Crystal & Symmetry & Case & Functional & Remark & Result \\
\hline
AuCu3-type YSn3 & - & - & r2SCAN & - & computed band gap 0.00 eV \\
(110) tetragonal NbAu8 surface & I4/mmm, #139 & - & r2SCAN & - & surface energy 0.88 J/m² \\
Na2ZnSn3 & Cm & - & r2SCAN & - & volume 26.1 Å³ per atom \\
orthorhombic Rh3AuZn4 & Pmmm, #47 & - & r2SCAN & the crystal is unstable & energy to give off solid Zn 0.68 eV per Zn atom \\
rhombohedral CdInSbTe & R3m, #160 & - & r²SCAN+rVV10 & - & mean electron mass 0.05 electron masses \\
Cs2VF5 & P4/mmm & - & r²SCANh & - & computed band gap 2.85 eV \\
tetragonal CaTi2Ir2 & I4/mmm, #139 & - & r2SCAN & - & energy of formation -0.79 eV per atom \\
orthorhombic Ca2Nb2O7 (calcium pyroniobate) & Cmcm, #63 & (010) slab & r2SCAN & - & surface energy 0.70 J/m² \\
(100) tetragonal MnCo2Ga4 surface & P4/mmm, #123 & - & r2SCAN & - & surface energy 1.48 J/m² \\
trirutile-type magnesium bismuthate & - & - & the RPA on the bulk modulus (on r²SCAN's orbitals) & - & bulk modulus by the RPA 138 GPa \\
Ga2SnTe & I-42d & - & HSE06 & - & volume 30.1 Å³ per atom \\
Ga2Al4O9 & C2/m & start: HSE06 & derived from G0W0@HSE06 & - & widening of HSE06's gap by G0W0 1.70 eV \\
half-Heusler VRuSb & - & - & r2SCAN & - & energy of formation -0.32 eV per atom \\
SrCaYRuO6 & P21 & - & r2SCAN & - & density 5.20 g/cm³; energy above competing phases 17 meV/atom; cohesive energy 5.86 eV/atom \\
rhombohedral Tl2BiSbTe4 & R-3m, #166 & - & HSE06 & - & computed least direct gap 0.49 eV \\
Ba3(PSe4)(PO4) & P-1 & - & diffusion Monte Carlo on cohesion (with LDA's fixed nodes, against r²SCAN) & - & correction by diffusion Monte Carlo to the cohesive energy -0.13 eV per atom \\